Computed values

Ga incorporated on the Sn sublattice in monoclinic Be2Sn2P3As in C2, monoclinic (on 1 of 8 sublattice sites) was studied in DFT-r2SCAN, where its energy of substitution equals 0.0 eV.

Au substituting for Sn in L12 Pt3Sn in Pm-3m (1 in 8) was studied in vdW-DF2, where its energy of substitution equals 1.2 eV.

Bi incorporated on the Sb sublattice (site 2 of 2) in triclinic In2PSb in P1, triclinic (on 1 of 9 sublattice sites) was studied in DFT-HSE06, where its energy of substitution equals 0.4 eV.

Within r²SCAN+SOC, Si incorporated on the P sublattice (next to 2 Al and 2 Ga) in monoclinic GaAl3P2Sb2 in Cm, monoclinic (on 1 of 12 sublattice sites) (remark: doubtful) is found to have an energy of substitution of 1.7 eV.

Within PET-OMAD-S (machine-learned potential), Ge incorporated on the C sublattice (site 3 of 3) in triclinic Sn3Si4C3 in P1, triclinic (on 1 of 9 sublattice sites) is found to have an energy of substitution of -0.3 eV.

Within DFT-PBEsol, Ge incorporated on the Ga sublattice (site 2 of 6) in trigonal Ga3AlP3Sb in P3m1, trigonal (on 1 of 18 sublattice sites) is found to have an energy of substitution of 1.0 eV.

Sb incorporated on the Ge sublattice (site 4 of 4) in monoclinic Ge4SSe3 in P2_1, monoclinic (on 1 of 16 sublattice sites) was studied in PET-OMAD-S (machine-learned potential) (remark: doubtful: it includes the strain energy of another functional's geometry), where its energy of substitution equals 0.4 eV.

Within r²SCAN+rVV10, Au incorporated on the Cu sublattice (site 3 of 4) in orthorhombic HfZrCu6 in Pmm2, orthorhombic (on 1 of 24 sublattice sites) is found to have an energy of substitution of -0.5 eV.

Mn incorporated on the Ge sublattice in chalcopyrite MgGeP2 (on 1 of 8 sublattice sites) was studied in DFT-HSE06 (remark: doubtful: it includes the strain energy of another functional's geometry), where its energy of substitution equals 1.5 eV.

Within TM, Al incorporated on the Ga sublattice in hexagonal V4NiGaC2 in P-6m2, hexagonal (on 1 of 4 sublattice sites) (remark: doubtful: it includes the strain energy of another functional's geometry) is found to have an energy of substitution of 0.2 eV.

S incorporated on the C sublattice in hexagonal TiTaAlC in P-6m2, hexagonal (on 1 of 8 sublattice sites) was studied in PET-OMAD-S (machine-learned potential), where its energy of substitution equals 0.8 eV.

Ag incorporated on the In sublattice (6-fold site) in cubic SrIn5 in F-43m, cubic (on 1 of 20 sublattice sites) was studied in MS0 (remark: doubtful: it includes the strain energy of another functional's geometry), where its energy of substitution equals 0.0 eV.

Sc substituting for Ca (15-fold site) in Ca3Cu8Ga3 in P-1 (1 in 6) was studied in MACE-MPA-0 (machine-learned potential), where its energy of substitution equals -0.4 eV.

Al substituting for Si in HfSn2SiO8 in I-4m2 (1 in 4) was studied in DFT-PBEsol, where its energy of substitution equals 2.6 eV.

Na incorporated on the Ag sublattice in orthorhombic AgAlO2 in Pna2_1, orthorhombic (on 1 of 8 sublattice sites) was studied in DFT-HSE06, where its energy of substitution equals -2.8 eV.

Ge incorporated on the Pb sublattice (site 4 of 4) in orthorhombic Pb4SnS3Se2 in Imm2, orthorhombic (on 1 of 12 sublattice sites) was studied in DFT (LDA), where its energy of substitution equals 0.7 eV.

Within MACE-MPA-0 (machine-learned potential), Cl substituting for Se (6-fold site) in Nb6SnSe8 in P-3 (1 in 16) is found to have an energy of substitution of 0.7 eV.

Within DFT-HSE06, Si incorporated on the Al sublattice in tetragonal RuCu3Al4 in P4/mmm, tetragonal (on 1 of 16 sublattice sites) is found to have an energy of substitution of 0.8 eV.

Within r²SCAN+rVV10, Mn incorporated on the Cd sublattice in stannite-type Cu2CdGeTe4 (on 1 of 5 sublattice sites) (remark: doubtful: it includes the strain energy of another functional's geometry) is found to have an energy of substitution of 0.0 eV.

Br incorporated on the Te sublattice (site 2 of 2) in trigonal NbWSe3Te in P3m1, trigonal (on 1 of 6 sublattice sites) was studied in optB88-vdW (remark: doubtful: it includes the strain energy of another functional's geometry), where its energy of substitution equals -0.2 eV.

Rh substituting for Co (next to 6 Co, 3 Cu and 3 Ni) in Co4NiCu in R3 (1 in 16) was studied in DFT-HSE06 (remark: doubtful: the cell isn't fully relaxed), where its energy of substitution equals -0.4 eV.

Hg incorporated on the In sublattice in wurtzite InAs (on 1 of 18 sublattice sites) was studied in DFT-HSE06 (remark: doubtful: it includes the strain energy of another functional's geometry), where its energy of substitution equals 1.6 eV.

Within DFT-r2SCAN, Fe incorporated on the Ni sublattice in tetragonal Ni2GeO4 in I4_1/amd, tetragonal (on 1 of 8 sublattice sites) is found to have an energy of substitution of -0.2 eV.

Within PET-OMat-S+D3(BJ) (machine-learned potential), Sb substituting for Ti (site 1 of 2) in Cu2Ti3O8 in C2/m (1 in 6) (remark: not the ground state) is found to have an energy of substitution of 4.7 eV.

Within GAM, In incorporated on the Cu sublattice (site 1 of 2) in orthorhombic Sr2Cu3O5 in Cmmm, orthorhombic (on 1 of 12 sublattice sites) (remark: doubtful: it includes the strain energy of another functional's geometry) is found to have an energy of substitution of -1.3 eV.

Cu incorporated on the Ni sublattice in tetragonal IrRhNi2Al4 in P4/mmm, tetragonal (on 1 of 8 sublattice sites) was studied in DFT (LDA) (remark: doubtful: it includes the strain energy of another functional's geometry), where its energy of substitution equals 0.9 eV.

Within r²SCAN+rVV10, Zn incorporated on the Sn sublattice in orthorhombic TiCoSn in Pnma, orthorhombic (on 1 of 8 sublattice sites) (remark: doubtful: it includes the strain energy of another functional's geometry) is found to have an energy of substitution of 1.0 eV.

Sn incorporated on the Ti sublattice in trigonal TiPdTe4 in P-3m1, trigonal (on 1 of 4 sublattice sites) was studied in SCAN+rVV10, where its energy of substitution equals 1.8 eV.

Mg incorporated on the Zn sublattice in cubic TiFe4Zn in F-43m, cubic (on 1 of 4 sublattice sites) was studied in DFT-r2SCAN (remark: doubtful), where its energy of substitution equals 0.1 eV.

Within MS2, As incorporated on the P sublattice in trigonal BaSrPd2P2 in P-3m1, trigonal (on 1 of 8 sublattice sites) (remark: doubtful: it includes the strain energy of another functional's geometry) is found to have an energy of substitution of -0.1 eV.

Within r²SCAN+D3(BJ)-ATM, Te substituting for As in Fr3Cu3As2 in R-3m (1 in 8) (remark: doubtful) is found to have an energy of substitution of 0.3 eV.

Si substituting for Ga (site 4 of 7) in Ga7N3P4 in Cm (1 in 21) was studied in PET-OMat-S (machine-learned potential), where its energy of substitution equals -0.5 eV.